Computed values

r2SCAN+SOC run on LaScPt2Zn (I-4m2) finished: average DOS within approximately ±0.2 eV of the Fermi level = 0.638 states/eV per atom
BEEF-vdW run on V6CN2 (P312), on the lattice of Ta6CN2 finished: average DOS within approximately ±0.2 eV of the Fermi level = 0.851 states/eV per atom
rVV10 run on Hf2PtSe4Te2 (P3m1) finished: average DOS within approximately ±0.2 eV of the Fermi level = 0.178 states/eV per atom, Voigt–Reuss–Hill shear modulus = 20.96 GPa, E_VRH = 52.42 GPa, elastic stiffness coefficient c11 = 102.0 GPa, elastic stiffness coefficient c12 = 26.29 GPa, elastic stiffness coefficient c13 = 16.22 GPa
HSE06 run on ZnGa3Ge4 (Imm2) finished: average DOS within approximately ±0.2 eV of the Fermi level = 0.305 states/eV per atom
LDA run on orthorhombic Cu3Ge finished: average DOS within approximately ±0.2 eV of the Fermi level = 0.278 states/eV per atom
r²SCAN run on CaCuSn (P4/nmm) finished: average DOS within approximately ±0.2 eV of the Fermi level = 0.462 states/eV per atom
r²SCAN run on VRuGa (I4mm) finished: average DOS within approximately ±0.2 eV of the Fermi level = 0.461 states/eV per atom, avg. Fermi velocity v_F = 3.457 10⁵ m/s, isotropically averaged Drude plasma energy = 3.413 eV, bare in-plane plasma frequency ω_p,ab = 3.527 eV, c-axis Drude plasma frequency = 3.173 eV, ρ × λ (directional average) = 17.04 10⁻¹⁶ Ω m²
HSE06 run on SrCaCo4Ge4 (Cmmm) finished: average DOS within approximately ±0.2 eV of the Fermi level = 0.218 states/eV per atom
r2SCAN+SOC run on ordered Si0.5Ge0.125Sn0.375 (Pmm2), biaxially strained by +1.6% in the (010) plane, cell otherwise fixed finished: average DOS within approximately ±0.2 eV of the Fermi level = 0.022 states/eV per atom, elastic strain energy = 6.639 meV/atom, mean in-plane normal stress in the tension-positive convention = 2.505 GPa
r2SCAN+SOC run on TaWMo2P4 (Fmm2) finished: average DOS within approximately ±0.2 eV of the Fermi level = 0.382 states/eV per atom
r²SCAN run on ordered Hf0.25Zr0.75N (Pmmm) finished: average DOS within approximately ±0.2 eV of the Fermi level = 0.310 states/eV per atom, Voigt–Reuss–Hill shear modulus = 163.5 GPa, E_VRH = 407.8 GPa, Voigt-Reuss-Hill Poisson ratio ν_VRH = 0.247, polycrystalline longitudinal sound velocity = 7.420 km s⁻¹, transverse elastic wave velocity in the polycrystal = 4.300 km s⁻¹
HISS+SOC run on Cu3Au-type Pt3Cd, lattice fixed to that of Pt3In (remark: doubtful) finished: average DOS within approximately ±0.2 eV of the Fermi level = 0.658 states/eV per atom, avg. Fermi velocity v_F = 4.766 10⁵ m/s